Computed values

Task: estimate the r²SCAN result for Al at the Σ11 (113)[1-10] symmetric tilt grain boundary in fcc Ir (one solute atom per 0.86 nm²) (remark: not checked against measurements).
Answer: free-surface segregation energy from a substitutional site in bulk Ir (negative if bound) (solute at its most stable site on either fracture surface) -0.68 eV

Q: What does rev-vdW-DF2 give for the band of the N-C stretch of CH3 bonded to N (mixed with the C-C stretch of CH3 bonded to C; skeletal bend at Hf bonded to three N and O; the lower in wavenumber of 2 such; one mode per cell) at the reacting site after the step O-H* + Hf(NEtMe)4 → O-Hf(NEtMe)3* + HNEtMe on Ge(100)-(2×1) surface made up of H–Ge–Ge–OH dimers with all OH groups on one side of the row (1.3 nm² cell) (remark: the product may have lower forms)?
A: The mean length of the stretching bonds is 1.458 Å.

Q: What does PBE0-D3(BJ)//ωB97X-D3(BJ) give for the reactant complex of the gas-phase ligand exchange MoI4 + Si2H6 → MoHI3 + SiH3SiH2I (triplet) (remark: not checked against measurements)?
A: The enthalpy at 298 K relative to the separated reactants is -13.4 kJ/mol.

Task: estimate the PBE0-D3(BJ) on r2SCAN+rVV10 geometries result for one CH4 molecule in regular-density glassy SiO2 (structure created by bond switching) (at one cell's lowest site, centred 3.2 Å from the nearest atom of the undisturbed glass, closest contact H to O 2.65 Å) (remark: not checked against measurements; the glass is a bond-switching model).
Answer: solution energy (from the free gas, negative if bound) -0.35 eV